Crystal; Space group; Case; Method; Remark; Result
Ca2SeTe; P4/mmm; As substituting for Se, 25% As; RS-DDH; -; "calculated max. energy gap near E_F 1.150 eV; calculated HOMO-LUMO gap 0.000 eV; net spin magnetic moment per cell 1 Bohr magnetons"
Ca2SnBiO6; R3; -; DFT-PBEsol; -; electronic density of states near the Fermi level (within about 0.4 eV) 0.221 states/eV per atom
orthorhombic CdCa2O3; Immm; -; DFT (r2SCAN); -; calculated minimum direct energy gap 3.211 eV
orthorhombic ordered InSe0.75S0.25; Pmm2; neutral Li_i, 32-atom cell; HSE06+D3(BJ); -; "calculated max. energy gap near E_F 1.187 eV; calculated HOMO-LUMO gap 0.000 eV"
cubic AlAgPdHf; F-43m; Sn_Al, 1 in 8; DFT-PBEsol; -; electronic density of states near the Fermi level (within about 0.4 eV) 0.369 states/eV per atom
tetragonal hafnium orthosilicate; I41/amd; Cu_Hf, 1 in 8; PBEsol+SOC; -; "net spin magnetic moment per cell 2.948 Bohr magnetons; maximum atom-resolved spin moment 0.911 Bohr magnetons; maximum absolute site-resolved orbital moment m_orb 0.104 Bohr magnetons"
hexagonal PdLa2As2; P63/mmc; -; hybrid DFT (HSE06); -; electronic density of states near the Fermi level (within about 0.4 eV) 0.156 states/eV per atom
Mo2VReTe8; Imm2; -; rev-vdW-DF2; -; conduction-band effective mass 0.86 m_0
hexagonal AlCu3La2; P63/mmc; (10-10) facet, 9.6 Å film; DFT-PBEsol; -; calculated band-gap energy 0.00 eV
CaMnCl6; -; sheet; DFT (r2SCAN); -; IP 8.15 eV
hexagonal Co3Ir2; P-6m2; Ni_Ir (site 1 of 2), 25% Ni; DFT (r2SCAN); -; "electronic density of states near the Fermi level (within about 0.4 eV) 0.887 states/eV per atom; degree of spin polarisation around E_F -37.34 %; net spin magnetic moment per cell 13.86 Bohr magnetons; maximum atom-resolved spin moment 2.036 Bohr magnetons"
tetragonal Ag2MgSiTe4; I-42m; (100) facet, 9.4 Å film; PET-OMAD-S (machine-learned potential); doubtful: the cells may differ in a second way, such as a distortion that only some of them made, so their differences needn't come from the stated change; surface energy per unit area 0.53 J m⁻²
monoclinic BiSnIn3; C2/m; Cd_In (next to 3 Bi, 6 In and 3 Sn), 1 in 18; DFT-PBEsol; doubtful: the cells may differ in a second way, such as a distortion that only some of them made, so their differences needn't come from the stated change; average distance from the dopant site to its 12 nearest neighbors 3.337 angstrom
rhombohedral Sb3Se4; R-3m; two-dimensional crystal, 2 layers; r2SCAN+rVV10; -; electronic density of states near the Fermi level (within about 0.2 eV) 0.385 states/eV per atom
magnesium aluminum oxide spinel; Fd-3m; In_Al, 1 in 16; DFT-PBEsol; -; energy of substitution 4.49 eV
monoclinic In6Pd6Ca; C2/m; neutral V_Pd (site 1 of 2), 26-atom cell; r2SCAN+SOC; -; electronic density of states near the Fermi level (within about 0.4 eV) 0.444 states/eV per atom
cubic hafnium disulphide; Fd-3m; (001) facet, 12.8 Å film; DFT (r2SCAN); -; electron affinity 5.10 eV
rock-salt NaCl; -; (001) facet, 14.0 Å film; DFT (r2SCAN); -; average nearest-neighbor distance 2.773 angstrom
tetragonal Rh2MnSc; P4/mmm; Zr_Sc, 1 in 8; DFT (r2SCAN); -; "lattice parameter a 4.388 angstrom; lattice parameter c 3.172 angstrom; average distance from the dopant site to its 8 nearest neighbors 2.704 angstrom; atomic volume change ΔΩ/Ω_0 0.634 %"
monoclinic Cu2Rh3IrSc6; Cm; -; DFT (LDA); -; electronic density of states near the Fermi level (within about 0.4 eV) 0.596 states/eV per atom
trigonal GaAl2B3N6; P31m; -; DFT-PBEsol; -; low-frequency dielectric constant 10.4
2H delafossite copper(I) aluminate; -; (10-10) facet, 7.4 Å film; hybrid DFT (HSE06); -; surface energy per unit area 0.96 J m⁻²
tetragonal AlGa2MgCa; I-4m2; (100) facet, 4.2 Å film; DFT-PBEsol; -; surface energy per unit area 0.96 J m⁻²
monoclinic ordered Ga0.6Al0.4P0.8Sb0.2; Cm; (010) facet, 7.9 Å film; DFT (LDA); -; electron affinity 4.27 eV
Cd3ZnSe4; Amm2; neutral Se vacancy (next to 2 Cd and 2 Zn), 32-atom cell, from the pure elements; hybrid DFT (HSE06); doubtful: it includes the strain energy of another functional's geometry; defect formation enthalpy ΔH_f 3.20 eV
tetragonal lithia; P42/mnm; (110) facet, 9.1 Å film; hybrid DFT (HSE06); -; "average nearest-neighbor distance 1.848 angstrom; film thickness t from the outermost nuclear positions 8.094 angstrom; min. internuclear distance 1.782 angstrom"
Pd8InSn2; Immm; (001) surface, 18.2 Å film; hybrid DFT (HSE06); -; vacuum work function 4.73 eV
Pt7Sn3; C2/m; (100) surface, 22.8 Å film; r2SCAN+SOC; -; vacuum work function 4.52 eV
triclinic Ga10Zn2In3P15; P1; close pair; r2SCAN+D3(BJ); doubtful; pairwise interaction energy ΔE_int (positive = repulsive) 0.059 eV
tetragonal Al3Sc2La; P4/mmm; (110) facet, 9.8 Å film; DFT (LDA); -; calculated band-gap energy 0.00 eV
cubic Al2Mo3C; P4132; Sn_Al, 1 in 16; r2SCAN+rVV10; -; energy of substitution 1.28 eV
tetragonal Ga2Ni3W; P4/mmm; -; TM; -; electronic density of states near the Fermi level (within about 0.4 eV) 0.663 states/eV per atom